Simulation summary

AsBa<sub>2</sub>Cu<sub>2</sub>P (space group #187), biaxially strained by +3% in the (10-10) plane by r²SCAN (remark: doubtful) → energy relative to the unstrained cell 15.31 meV/atom
CuMn<sub>4</sub>Pt<sub>3</sub> (space group #139), at a pressure of 15 GPa by rVV10 → volume 12.9 Å³ per atom
In7P3As3Sb (space group Imm2), +2.25% shear strain between [100] and [001] by GW (G0W0 from r2SCAN) → theoretical smallest direct gap 0.435 eV
AsPt (space group #194) by HSE06 → density of states within about 0.2 eV of the Fermi level 0.392 states/eV per atom, mean Fermi velocity 7.816 10⁵ m/s